Calculations on WBO4 (space group I-4) with r2SCAN-L yield an atomic volume of 16 Å³/atom.
With SevenNet-l3i5 (machine-learned potential), we obtain for MgIn2HfO6 (space group R-3) a ν_VRH of 0.281, a polycrystalline P-wave velocity of 5.595 km/s, a transverse acoustic velocity vT in polycrystalline form of 3.086 km/s and a Debye temperature derived from elastic moduli of 437.4 K.
With TPSS, we obtain for CoPdSi (space group P4/nmm) a near-Fermi-level density of states (DOS, window half-width ≈ 0.2 eV) of 0.724 states/eV per atom.
With r2SCAN+D3(BJ), we obtain for AgAuGa2O4 (space group C2) an atomic volume of 15 Å³/atom.